First-principles data

| Formula | Symmetry | System | Functional | Remark | Result |
|---|---|---|---|---|---|
| hexagonal BaO3Ti | - | V_Ti, site 4f at 1/3 2/3 0.65, in the growth that favours it most | r2SCAN with HSE06 band edges | The perfect crystal gains by a distortion that a defect or a carrier set off in another calculation, so it is probably unstable at 0 K, and these numbers are for the undistorted form | formation energy at the VBM for charge state +2 2.91 eV; formation energy at the VBM for charge state +1 3.27 eV; formation energy at the VBM for charge state 0 4.06 eV; formation energy at the VBM for charge state -1 5.21 eV; formation energy at the VBM for charge state -2 6.11 eV; formation energy at the VBM for charge state -4 7.96 eV |
| (110) tau-AlB14Ni20 surface | - | outermost layer 2 B, subsurface 5 Ni | r2SCAN | - | work function Φ 4.77 eV |
| Bi5LaO9 | Cm | - | r2SCAN+rVV10 | - | exfoliation energy of the unrelaxed monolayer 94.1 meV/Å²; basal spacing of the crystal 9.08 angstrom; shortest interlayer contact distance d_min 2.81 angstrom |
| In0.622Ga0.378As | F-43m | random alloy | r2SCAN+rVV10 | - | average In–As bond length 2.62 angstrom; average Ga–As bond length 2.47 angstrom |
| AgBi3O2(PO4)2 | P1 | C on O's site, site 1a at 0.21 0.51 0.73 | r2SCAN with HSE06 band edges | further charges may be stable | ZPL of the conduction-band-to-defect transition (initial charge state -1) 2.15 eV; lattice relaxation energy for electron capture by the -1 charge state 0.94 eV; mean phonon energy E_ph for capture of an electron by the -1 charge state 54 meV; S (Huang–Rhys, lower bound) for e⁻ capture at q = -1 17.5; configuration-coordinate crossing-point barrier for electron capture by the -1 charge state 0.38 eV; photoluminescence peak energy for radiative recombination of a conduction-band electron with the defect in charge state -1 1.20 eV |
| (001) RhSiTe surface | P21/c | outermost layer Te, subsurface Si, from the bulk band edges | HSE06 | - | IP 5.30 eV |
| (010) O5SiZn2 surface | Imm2 | outermost layer 2 O, subsurface 2 Zn | r2SCAN | - | surface formation energy 1.00 J m-2 |
| Bi2O9W2 | Pbcn | W_Bi | r2SCAN with HSE06 band edges | further charges may be stable | average phonon energy for hole capture in charge state +2 77 meV; HR factor S, lower limit (h⁺ capture, charge state +2) 9.5; spectral width of the emission at T = 300 K (h⁺ capture, initial q = +2) 0.59 eV |
| (001) Bi4P6Se18 surface | P-1 | outermost layer Se, subsurface Se and 3 Se | r2SCAN+rVV10 | - | directionally averaged tensile surface stress 0.0 N/m |
| (001) AsCd2Ge2P3 surface | C2 | outermost layer a half-occupied layer of As, subsurface Cd, from the bulk band edges | HSE06 | - | electron affinity χ 3.53 eV |
| β-N4Si3 | - | O_N–C_Si | r2SCAN | - | E_b (> 0 is attractive) for C_Si (q = 0) + O_N (q = +1) → (C_Si–O_N) (q = +1) 1.83 eV |
| (100) La6P2SbSe3 surface | C2/m | outermost layer La, subsurface SbSe and, on the other side, outermost layer La2PSe, subsurface La2PSe | r2SCAN+rVV10 | - | average surface formation energy 0.71 J m-2; azimuthally averaged mean surface stress (tensile > 0) 1.0 N/m |
| CsHgLiTe2 | I-4m2 | V_Te | HSE06 | further charges may be stable | ε(+2/0) − E_v 0.73 eV; E_c − ε(+2/0) 0.77 eV; ε(0/−2) − E_v 1.40 eV; E_c − ε(0/−2) 0.11 eV |
| ordered Hf0.5Zr0.5O2 | Pc | Y_Zr–Mg_Hf, an ordered alloy | PBE0 | the host may rearrange around Mg_Hf–Y_Zr(+1); the host may rearrange around Mg_Hf–Y_Zr(0) | ε(+1/0) − E_v 1.00 eV |
| AgAlHg2Te4 | I-42m | Ni_Al | r2SCAN+rVV10 with HSE06 band edges | - | full width at half maximum of the emission band at 300 K for electron capture at charge 0 0.22 eV |
| monoclinic HfO2 | P21/c | C on O's site next to Lu on Hf's site | PBE0 | the host may rearrange around C_O–Lu_Hf(+5); C_O–Lu_Hf(+5) may not be converged | ε(+5/+3) − E_v 2.65 eV |